| Compound | Theory | Remark | d(Si–H) at the transition state for the bond being cleaved [angstrom] | ν‡ (magnitude of the imaginary frequency, fixed slab) [cm^-1] | q_Bader(ads) at the TS [e] | Zero-point energy correction to the forward activation energy [eV] |
|---|---|---|---|---|---|---|
| the reaction SiH2F2* → SiHF2* + H* on Mo/Si-terminated tetragonal MoSi2(110) | rev-vdW-DF2 | it probably has a faster way to split | 2.49 | 72 | -0.60 | -0.03 |